First-principles data

PBEsol predicts that a Si atom occupying an As lattice site (SiAs) in Ag3AsS3 (R3c) (1 in 4) has a lattice constant a of 10.24 Å, a lattice constant c of 9.292 Å, a mean distance from the doped site to its 3 nearest neighbours of 2.213 Å and a change in volume per atom of -1.841 %.
PBEsol gives Ga2AlN2As (P3m1) a lattice constant a of 3.349 Å and a lattice constant c of 8.733 Å.
r²SCAN predicts that a W atom occupying a vanadium lattice site (W_V) in TaVO5 (Pnma) (1 in 4) has a lattice constant a of 12.03 Å, a lattice constant b of 5.588 Å, a lattice constant c of 7.026 Å, a mean distance from the doped site to its 4 nearest neighbours of 1.776 Å and a change in volume per atom of 2.041 %.
PBEsol predicts that chalcopyrite AgAlSe2 (I-42d) has a lattice constant a of 5.908 Å, a lattice constant c of 11.04 Å, a density of 5.049 g/cm³, a mean distance to the nearest neighbour of 2.455 Å and a shortest distance between two atoms of 2.404 Å. As measured, it has a = 5.95, c = 10.75 Å (chalcopyrite) and a density of 5.07 g/cm³ (chalcopyrite, X-ray).
r²SCAN predicts that Ti substituting for Mo (6-fold site) in Nb3Mo3Al2C4 (P-3m1) (11.1% Ti) has a lattice constant a of 3.071 Å, a lattice constant c of 18.88 Å, a mean distance from the doped site to its 6 nearest neighbours of 2.166 Å and a change in volume per atom of -0.396 %.
PBEsol predicts that TiNiSi2 (Pmn21) has a lattice constant a of 3.785 Å, a lattice constant b of 5.433 Å, a lattice constant c of 4.939 Å, a density of 5.321 g/cm³, a mean distance to the nearest neighbour of 2.399 Å and a shortest distance between two atoms of 2.345 Å.
PBEsol predicts that MgCd3ZnTe5 (Cm) has a lattice constant a of 14.98 Å, a lattice constant b of 4.518 Å and a lattice constant c of 11.09 Å.
PBE gives Au2InSnSb2 (R3m) a lattice constant a of 4.910 Å and a lattice constant c of 22.66 Å.
PBE predicts that BaCoMnGe2 (Fdd2) (remark: doubtful) has a lattice constant a of 6.424 Å, a lattice constant b of 10.63 Å, a lattice constant c of 12.26 Å, a density of 6.294 g/cm³, a mean distance to the nearest neighbour of 2.582 Å and a shortest distance between two atoms of 2.365 Å.
PBE gives Si substituting for Al (next to 3 Rh) in CoRhAl6 (P-6m2) (1 in 24) a lattice constant a of 4.212 Å, a lattice constant c of 7.679 Å, a mean distance from the doped site to its 3 nearest neighbours of 2.379 Å and a change in volume per atom of -0.510 %.
r2SCAN+D3(BJ) predicts that a Cl atom occupying a Te lattice site (ClTe) (site 3 of 6) in BiSb3Te6 (P1) (1 in 18) has a lattice constant a of 4.311 Å, a lattice constant b of 7.504 Å, a lattice constant c of 10.61 Å, a mean distance from the doped site to its 6 nearest neighbours of 3.217 Å and a change in volume per atom of -0.427 %.
PBEsol predicts that SrSi2 (P-3m1) has a lattice constant a of 3.966 Å, a lattice constant c of 5.036 Å, a density of 3.482 g/cm³, a mean distance to the nearest neighbour of 2.653 Å and a shortest distance between two atoms of 2.413 Å. In experiments on SrSi2 (cubic, P4332), the density is 3.35 g/cm³.